Calculated properties

Task: estimate the HSE06 ΔSCF on r2SCAN+rVV10 geometries result for a surface In atom (bonded to 5 O; 1.4 Å below the adsorbate-free surface's top heavy atom) beside the adsorbed product of the step O-InMe2* + O3 → O-InMe(CH2-OOOH)* (earlier: InMe3 binds at O-H and loses Me as CH4) on OH-terminated bixbyite In₂O₃(111) with a bridging OH density of 3.4 nm⁻² (surface concentration Γ = 0.56 nm⁻²) (remark: its lab check passed, but had no case like this; its calibration, in a metal, may not carry over; the product may have lower forms).
Answer: BE(In 3d5/2) relative to E_vac of the surface prior to adsorption (single-line experimental calibration) 448.70 eV

Q: What does r2SCAN ΔSCF on r2SCAN+rVV10 geometries give for a surface In atom (bonded to 3 As, and to O of the adsorbate; 0.3 Å below the adsorbate-free surface's top heavy atom) beside the adsorbed product of the step MeOH → OMe* + H* (MeOH dissociates at a bond to H) on bare InAs(110) (coverage 0.64 per nm²) (remark: its lab check passed, but had no case like this; its calibration, in a metal, may not carry over; the product may have lower forms)?
A: The BE(In 3d5/2) relative to E_vac of the surface prior to adsorption (single-line experimental calibration) is 448.77 eV.